* Ce2Ni5Cu5 in Amm2: PBE volume 14.5 Å³/atom